At the DFT-r2SCAN level, RbK5F6 (C2/m, no. 12) shows a mixing energy relative to KF and RbF in the Fm-3m structure of 4.216 meV atom⁻¹. At the HSEsol level, KRb5F6 (C2/m) (remark: doubtful: it includes the strain energy of another functional's geometry) shows a mixing energy relative to KF and RbF in the Fm-3m structure of 3.404 meV atom⁻¹.